First-principles data

Task: estimate the RPBE//r2SCAN+rVV10 result for the reaction H* + H* → H2(g) (recombinative desorption) at neighbouring atoms of two dimers in one row (Si-H and Si-H) on Si(001)-(2×1):H with one P atom at the nearest non-bonded equivalent top-layer site to the reaction site (bare P (no H), cell area 2.36 nm²) (remark: r2SCAN+rVV10 missed its lab check on barriers).
Answer: activation barrier 2.14 eV, reverse barrier from the adsorbed products 0.03 eV and overall barrier height, largest energy difference between any state and a later, higher one, counting desorption 2.14 eV

Q: What does rev-vdW-DF2//r2SCAN+rVV10 give for the reaction O-H* + Ru(acac)2(CO)2 → O-Ru(acac)(CO)2* + Hacac (Ru(acac)2(CO)2 = bis(acetylacetonato)dicarbonylruthenium) on OH-covered Cu₂O(100) (5.6 bridging OH per nm²), a model for native Cu oxide (A = 1.43 nm² per cell) (remark: r2SCAN+rVV10 missed its lab check on barriers; a higher saddle may lie on the way; an unconfirmed saddle)?
A: The activation barrier from the adsorbed state is 1.23 eV and the saddle-point energy relative to the isolated reactants is 0.37 eV.

Q: What does LC-ωPBE-D3(BJ)/SMD//B3LYP-D4 with no outer waters and a literature proton hydration energy give for the aqueous half-reaction [RuF2(H2O)4]²⁺ + e⁻ ⇌ [RuF2(H2O)4]⁺ (remark: the same calculation in ωB97M-V/SMD missed its lab check; the method's mean absolute error on like measurements is 0.44 V)?
A: The standard reduction potential vs. SHE is 1.70 V.

Q: What does PBEsol give for D022 tantalum trialuminide (DFT-r2SCAN optimised crystal structure)?
A: The average carrier speed at the Fermi level is 4.46 ×10⁵ m/s.